Calculated properties

We ran MVS on KNaLiVTe4 [I-4] and found that its hole mass (harmonic mean over directions) is 1.196 m_e. We ran r²SCAN+D4 on BaSrB2O5 [P1] (remark: doubtful) and found that its hole mass (harmonic mean over directions) is 3.854 m_e. When RbBiIn2Cl6 [R3] is calculated with PBEsol, the hole mass (harmonic mean over directions) is 2.092 m_e, the shear modulus (Hill average) is 2.25 GPa, the Young's modulus (Hill average) is 6.41 GPa, the elastic constant C11 is 21.77 GPa and the elastic constant C12 is 19.01 GPa. We ran r2SCAN on MnPtH6 [R-3] and found that its hole mass (harmonic mean over directions) is 0.421 m_e, its highest zone-centre vibration of the computed cell is 2153 cm⁻¹ and its largest spin moment on one atom is 3.999 μB.